{"compound": "LiGaAlAsTe2", "space_group": "Cmc21", "method": "r2SCAN+rVV10", "mass density [g/cm3]": 4.47, "energy relative to competing phases [meV atom⁻¹]": 40, "cohesive energy per atom [eV/atom]": 3.40}
{"compound": "NaCaTi2W2Co4GeAs5", "space_group": "Pm", "method": "r²SCAN", "mass density [g/cm3]": 7.31, "energy relative to competing phases [meV atom⁻¹]": 28}
{"compound": "Sm3BiO3", "space_group": "No. 136", "method": "r²SCAN", "mass density [g/cm3]": 8.24}
{"compound": "Ta4ZnGaC", "space_group": "No. 216", "method": "r²SCAN", "mass density [g/cm3]": 13.95, "energy relative to competing phases [meV atom⁻¹]": 84, "cohesive energy per atom [eV/atom]": 6.63, "N(EF) [per eV per atom]": 0.20}
{"compound": "Pt3Pb2Sb", "space_group": "No. 63", "method": "r2SCAN+rVV10", "mass density [g/cm3]": 14.39, "energy relative to competing phases [meV atom⁻¹]": -10, "cohesive energy per atom [eV/atom]": 4.87, "N(EF) [per eV per atom]": 0.36}
{"compound": "KTaSb2O6", "space_group": "No. 164", "method": "r²SCAN", "mass density [g/cm3]": 4.69, "energy relative to competing phases [meV atom⁻¹]": 142, "cohesive energy per atom [eV/atom]": 5.12}
{"compound": "ZnAl3ON3", "space_group": "No. 156", "method": "r²SCAN", "mass density [g/cm3]": 3.97, "energy relative to competing phases [meV atom⁻¹]": 4, "cohesive energy per atom [eV/atom]": 5.34}
{"compound": "Ti2InC", "space_group": "No. 194", "method": "r²SCAN", "mass density [g/cm3]": 6.16, "energy relative to competing phases [meV atom⁻¹]": -42, "cohesive energy per atom [eV/atom]": 5.64, "N(EF) [per eV per atom]": 0.28, "measured": "density = 6.2 g/cm³ (theoretical density from lattice parameters)"}
{"compound": "TaNb5AlSn", "space_group": "Pmm2", "method": "r²SCAN", "mass density [g/cm3]": 9.10, "energy relative to competing phases [meV atom⁻¹]": 50, "cohesive energy per atom [eV/atom]": 6.07, "N(EF) [per eV per atom]": 1.37}
{"compound": "Ru2ZrGe", "space_group": "No. 225", "method": "r²SCAN", "mass density [g/cm3]": 9.98, "energy relative to competing phases [meV atom⁻¹]": -21, "cohesive energy per atom [eV/atom]": 6.20}
{"compound": "Pt2Cu", "space_group": "P63/mmc", "method": "r²SCAN", "mass density [g/cm3]": 17.67, "energy relative to competing phases [meV atom⁻¹]": 39, "cohesive energy per atom [eV/atom]": 5.20, "N(EF) [per eV per atom]": 0.83}
{"compound": "Mg2ScO3", "space_group": "No. 164", "method": "r²SCAN", "mass density [g/cm3]": 3.96, "energy relative to competing phases [meV atom⁻¹]": 149, "cohesive energy per atom [eV/atom]": 5.61, "N(EF) [per eV per atom]": 0.22}
{"compound": "Mg2In2SeS4", "space_group": "No. 164", "method": "r2SCAN+rVV10", "mass density [g/cm3]": 3.91, "energy relative to competing phases [meV atom⁻¹]": 55, "cohesive energy per atom [eV/atom]": 3.78}
{"compound": "Tl2HgInO4", "space_group": "No. 123", "method": "r²SCAN", "mass density [g/cm3]": 10.70, "energy relative to competing phases [meV atom⁻¹]": 449, "cohesive energy per atom [eV/atom]": 2.87, "N(EF) [per eV per atom]": 0.33}
{"compound": "NaAgGaAlO4", "space_group": "No. 10", "method": "r2SCAN+rVV10", "mass density [g/cm3]": 5.74, "energy relative to competing phases [meV atom⁻¹]": 12, "cohesive energy per atom [eV/atom]": 4.96}
{"compound": "Ta2ZnGa5", "space_group": "No. 115", "method": "r²SCAN", "mass density [g/cm3]": 10.41, "energy relative to competing phases [meV atom⁻¹]": -5, "cohesive energy per atom [eV/atom]": 4.17, "N(EF) [per eV per atom]": 0.20}
{"compound": "BaLaRe2N6", "space_group": "P4/mmm", "method": "r²SCAN", "mass density [g/cm3]": 9.71, "energy relative to competing phases [meV atom⁻¹]": 105, "cohesive energy per atom [eV/atom]": 5.66, "N(EF) [per eV per atom]": 0.27}
{"compound": "TlGe2BO6", "space_group": "No. 88", "method": "r²SCAN", "mass density [g/cm3]": 5.43, "energy relative to competing phases [meV atom⁻¹]": 26, "cohesive energy per atom [eV/atom]": 5.17}
{"compound": "VCoSi", "space_group": "No. 62", "method": "r²SCAN", "mass density [g/cm3]": 6.41, "energy relative to competing phases [meV atom⁻¹]": -32, "cohesive energy per atom [eV/atom]": 5.24, "N(EF) [per eV per atom]": 0.00}
{"compound": "CoNiSi4", "space_group": "No. 123", "method": "PBEsol", "mass density [g/cm3]": 5.03, "energy relative to competing phases [meV atom⁻¹]": -22, "N(EF) [per eV per atom]": 0.18}
{"compound": "FeTi3Nb2O12", "space_group": "No. 53", "method": "r2SCAN+U", "mass density [g/cm3]": 4.83, "energy relative to competing phases [meV atom⁻¹]": 32}
{"compound": "La2MgHfO6", "space_group": "No. 14", "method": "r²SCAN", "mass density [g/cm3]": 7.28, "energy relative to competing phases [meV atom⁻¹]": -3, "cohesive energy per atom [eV/atom]": 6.93}
{"compound": "Heusler ScPd2Sn", "method": "PBEsol", "mass density [g/cm3]": 9.14, "energy relative to competing phases [meV atom⁻¹]": -48, "N(EF) [per eV per atom]": 0.45}
{"compound": "Li2ScMgSnSb", "space_group": "No. 160", "method": "HSE06", "mass density [g/cm3]": 3.98, "energy relative to competing phases [meV atom⁻¹]": 102}